Task: estimate the DD-r2SCANH result for TiFeTe (F4̄3m).
Answer: calculated min. direct gap 2.078 eV

Task: estimate the M06-2X result for Al4P2AsSb (Amm2) (+1.5% biaxial strain in the (001) plane).
Answer: calculated band gap 3.5 eV

Q: What does DFT (r2SCAN) give for ε-Au₃In (external pressure of 9 GPa)?
A: The volumetric mass density is 16.90 g/cm^3 and the change in cell volume is -5.823 %.

Q: What does MACE-MPA-0 (machine-learned potential) give for Sr₂CuInO₃Te (P4/nmm)?
A: The minimum optical phonon frequency ω_min at the Γ point (imaginary modes negative) is -94.42 1/cm.

Q: What does PBE0 give for Ca3MgAsSe2Cl (Immm)?
A: The polycrystalline shear modulus in the Voigt-Reuss-Hill approximation is 31.07 GPa, the E_VRH is 76.54 GPa, the highest Gamma-point phonon wavenumber of the calculated cell is 236.7 1/cm, the enthalpy of mixing ΔH_mix from the I4/mmm end members Ca₄AsSe₂Cl and Mg₄AsSe₂Cl is 34.10 meV atom⁻¹, the Poisson's ratio (Voigt–Reuss–Hill average) is 0.232 and the polycrystalline longitudinal sound velocity is 5.079 km s⁻¹.

Task: estimate the SevenNet-l3i5 (machine-learned potential) result for NbCoNiAl (F4̄3m) (uniaxial [111] strain of -1%) (remark: without LO-TO splitting).
Answer: highest Γ-point phonon frequency 275 1/cm

Task: estimate the DFT (LDA) result for Mo₂IrNi (Pmmm).
Answer: volume 14 Å³ per atom

Task: estimate the DFT (r2SCAN) result for Sr₃Be₃SbAs₂H₃ (R3).
Answer: ε(0) 13

Q: What does PET-OMat-S (machine-learned potential) give for AgAl₂AsSe₂ (I4̄m2)?
A: The incompressibility is 55 GPa.

Task: estimate the WC result for CsAg2F3 (Immm).
Answer: volume 18 Å³ per atom

Q: What does rev-vdW-DF2 give for NaHfZrN3 (C2/m)?
A: The calculated band gap is 1.9 eV.

Task: estimate the PET-OMat-S (machine-learned potential) result for Zr₂TiIr₂In₃ (Amm2).
Answer: volume 20 Å³ per atom

Task: estimate the DFT (PBEsol) result for RaAuTeF (P4/nmm).
Answer: heat of formation -1.8 eV per atom

Q: What does DFT (PBEsol) give for BaSrTe2 (R3m)?
A: The incompressibility is 33 GPa.

Q: What does PET-OMat-S (machine-learned potential) give for NaGdSe₂ (R3̄m) ((0001) biaxial strain, ε_∥ = -2.4%, ε_⊥ = 0) (remark: without LO-TO splitting)?
A: The highest Γ-point phonon frequency is 190 1/cm.

Task: estimate the hybrid DFT (HSE06) result for wolframite-type magnesium wolframate (P2/c) ((001) biaxial strain, ε_∥ = +2%, ε_⊥ = 0).
Answer: average nearest-neighbour interatomic distance 1.874 Å, minimum distance from O to its nearest neighbors 1.787 Å and longest center-to-vertex distance in the O coordination polyhedron 2.154 Å

Q: What does DFT (PBEsol) give for In₂Al₃As₅ (I4̄m2) (external pressure of 3 GPa) (remark: without LO-TO splitting)?
A: The highest Γ-point phonon frequency is 380 1/cm.

Q: What does HISS give for WIrTiAl (F4̄3m)?
A: The N(E) within ~0.2 eV of E_F is 0.333 states/eV per atom, the degree of spin polarisation around E_F is -78.63 %, the polycrystalline shear modulus in the Voigt-Reuss-Hill approximation is 116.5 GPa, the E_VRH is 300.0 GPa, the elastic constant C11 is 362.3 GPa and the elastic constant C12 is 171.0 GPa.

Q: What does DFT (PBEsol) give for Li₆H₅F (C2/m)?
A: The volume is 8 Å³ per atom.

Q: What does AM05 give for CaHOAt (C2/m)?
A: The volume is 22 Å³ per atom.

Q: What does DFT (LDA) give for TaNb₃V₄Al₄ (Pmm2) (remark: doubtful: it includes the strain energy of another functional's geometry)?
A: The heat of formation is -0.2 eV per atom.

Q: What does TASK give for Rb2MnPbS4 (I-42m) (remark: not the ground state)?
A: The magnetization M is 0.0 μB/atom.

Q: What does hybrid DFT (HSE06) give for PtIr2Cu (P4/mmm)?
A: The calculated band gap is 0.0 eV.

Task: estimate the DFT (PBEsol) result for RuGaGe (F4̄3m).
Answer: incompressibility 141 GPa